First-principles data

## famatinite-type InGa3P4 [I-42m]
DD-RSH-CAM with spin-orbit coupling results
theoretical DD-RSH-CAM E$_g$(min. direct) − E$_g$(fundamental): 0.00 eV

## CaCd3O4 [Cmmm]
DD-RSH-CAM with spin-orbit coupling results
theoretical DD-RSH-CAM E$_g$(min. direct) − E$_g$(fundamental): 0.00 eV

## B3 calcium monosulfide
DD-RSH-CAM results
theoretical DD-RSH-CAM E$_g$(min. direct) − E$_g$(fundamental): 0.10 eV

## CuInSeS [I2$_1$2$_1$2$_1$]
DD-RSH-CAM with spin-orbit coupling results
theoretical DD-RSH-CAM E$_g$(min. direct) − E$_g$(fundamental): 0.00 eV

## MgSc$_2$O$_4$ [Fd-3m]
DD-RSH-CAM results
theoretical DD-RSH-CAM E$_g$(min. direct) − E$_g$(fundamental): 0.00 eV